DFT results

IrPt7O15F [R3] | B3LYP | volume: 10.2 Å³ per atom